DFT results

* tetragonal NiInCu2 in I-4m2: HSE density of electronic states g(E) within roughly 0.2 eV on either side of the Fermi level 0.317 states/eV per atom, average band velocity magnitude at E_F 10.44 10⁵ m/s
* orthorhombic V6B3C in Amm2: HSE density of electronic states g(E) within roughly 0.2 eV on either side of the Fermi level 0.212 states/eV per atom
* orthorhombic ordered Sn0.5Si2Ge1.5C in Imm2: rMS-RPBEl density of electronic states g(E) within roughly 0.2 eV on either side of the Fermi level 0.138 states/eV per atom
* orthorhombic ordered C2Ge1.5Si1.5 in Imm2: GGA-PBEsol density of electronic states g(E) within roughly 0.2 eV on either side of the Fermi level 0.114 states/eV per atom
* orthorhombic NbWIrCu in Pmm2: GGA-PBEsol density of electronic states g(E) within roughly 0.2 eV on either side of the Fermi level 0.613 states/eV per atom, average band velocity magnitude at E_F 4.315 10⁵ m/s, VRH shear modulus G 83.29 GPa, Hill-averaged Young's modulus 226.5 GPa, Drude plasma energy ħω_p averaged over directions 5.118 eV, mean ρ_0 × λ over crystal directions 9.829 10⁻¹⁶ Ω m²
* tetragonal SrMgZnGa2 in I-4m2, +1.5% biaxial strain in the (110) plane, other dimensions held: HSE density of electronic states g(E) within roughly 0.2 eV on either side of the Fermi level 0.406 states/eV per atom, elastic strain energy 3.610 meV per atom, direction-averaged in-plane stress σ_ip (positive for tension) 1.585 GPa
* Ga2PSb in R3m, -1.2% uniaxial strain along [0001]: LDA density of electronic states g(E) within roughly 0.2 eV on either side of the Fermi level 0.043 states/eV per atom
* La2Pd2GeAs in P-6m2, at 2 GPa: HSEsol+SOC density of electronic states g(E) within roughly 0.2 eV on either side of the Fermi level 0.473 states/eV per atom
* monoclinic Mg2AlGeP in P2_1/m: GGA-PBEsol density of electronic states g(E) within roughly 0.2 eV on either side of the Fermi level 0.119 states/eV per atom, VRH shear modulus G 22.32 GPa, Hill-averaged Young's modulus 59.63 GPa, Poisson's ratio (Hill) 0.336, speed of sound (longitudinal, polycrystalline) 5.479 km s⁻¹, polycrystalline transverse sound velocity 2.723 km s⁻¹
* rhombohedral TiWC2 in R3m: WC density of electronic states g(E) within roughly 0.2 eV on either side of the Fermi level 0.067 states/eV per atom
* trigonal MgLaCo2P2 in P-3m1: LDA density of electronic states g(E) within roughly 0.2 eV on either side of the Fermi level 0.570 states/eV per atom
* NiAlP in F-43m: SCAN density of electronic states g(E) within roughly 0.2 eV on either side of the Fermi level 0.149 states/eV per atom
* La4As3Sb in Cmmm: r²SCAN density of electronic states g(E) within roughly 0.2 eV on either side of the Fermi level 0.049 states/eV per atom
* cubic BaWF6 in Fm-3m: r2SCAN+rVV10 (remark: doubtful: the average over energy may be far from the value at the Fermi level itself, and can even change the other way) density of electronic states g(E) within roughly 0.2 eV on either side of the Fermi level 1.958 states/eV per atom
* tetragonal TaNi2Ga in P4/mmm, on the lattice of VNi2Ga: LDA density of electronic states g(E) within roughly 0.2 eV on either side of the Fermi level 0.601 states/eV per atom, average band velocity magnitude at E_F 4.860 10⁵ m/s
* cubic TaRhNi4 in F-43m, +1.5% biaxial strain in the (001) plane, other dimensions held: HSE density of electronic states g(E) within roughly 0.2 eV on either side of the Fermi level 0.640 states/eV per atom, elastic strain energy 9.279 meV per atom, direction-averaged in-plane stress σ_ip (positive for tension) 8.046 GPa
* CsKIn2Pb2 in P4mm: SOGGA (remark: doubtful) density of electronic states g(E) within roughly 0.2 eV on either side of the Fermi level 0.163 states/eV per atom
* orthorhombic HfNb2TaC4 in Pmmm, on the lattice of TiNb2TaC4: GGA-PBEsol density of electronic states g(E) within roughly 0.2 eV on either side of the Fermi level 0.336 states/eV per atom
* trigonal In3NPAs in P3m1: SCAN density of electronic states g(E) within roughly 0.2 eV on either side of the Fermi level 0.103 states/eV per atom
* tetragonal InAs (indium(III) arsenide) in P4/nmm: HSE06+D3(BJ) (remark: doubtful) density of electronic states g(E) within roughly 0.2 eV on either side of the Fermi level 0.143 states/eV per atom
* tetragonal Y2InCu3 in P4mm: r²SCAN density of electronic states g(E) within roughly 0.2 eV on either side of the Fermi level 0.583 states/eV per atom, Drude plasma energy ħω_p averaged over directions 4.051 eV, bare in-plane plasma frequency ω_p,ab 4.523 eV, c-axis unscreened plasma energy 2.887 eV, mean ρ_0 × λ over crystal directions 15.76 10⁻¹⁶ Ω m², bulk resistivity × MFP, basal plane 13.14 10⁻¹⁶ Ω m²
* orthorhombic VNbP2 in Pmc2_1, on the lattice of VWP2: optB88-vdW density of electronic states g(E) within roughly 0.2 eV on either side of the Fermi level 0.440 states/eV per atom
* monoclinic Rh2Co3Ni in C2/m, +2% uniaxial strain along [001], other dimensions held: GGA-PBEsol density of electronic states g(E) within roughly 0.2 eV on either side of the Fermi level 1.355 states/eV per atom, spin polarisation near the Fermi level -23.71 %, maximum local spin moment 1.845 μB, elastic strain energy 4.784 meV per atom, uniaxial tensile stress (negative in compression) 6.274 GPa
* GeSn in P-6m2: r²SCAN density of electronic states g(E) within roughly 0.2 eV on either side of the Fermi level 0.025 states/eV per atom